- tetragonal WNi$_{12}$Zn$_3$ (space group #123), cobalt incorporated on the nickel sublattice (site 4 of 5), x_Co = 8.33%: DFT (r2SCAN) density of states within about 0.4 eV of the Fermi level 0.728 states/eV per atom, spin polarisation near the Fermi level -52.33 %, net spin moment of the cell 4.033 μB, largest spin moment on one atom 1.115 μB
- rhombohedral TaNb$_2$WC$_4$ (space group #160), (11$\bar{2}$0) slab, film thickness 7.8 Å: HSEsol theoretical band gap 0.0 eV
- cubic Rb$_2$PtH$_6$ (space group #225), (110) slab, film thickness 8.9 Å: rVV10 theoretical smallest direct gap 3.878 eV
- rhombohedral NaRhSe$_2$ (space group #166), chromium incorporated on the rhodium sublattice, substitution level 1/7: GW (G₀W₀@r2SCAN) theoretical widest gap near the Fermi level 1.439 eV, theoretical gap between filled and empty levels 1.439 eV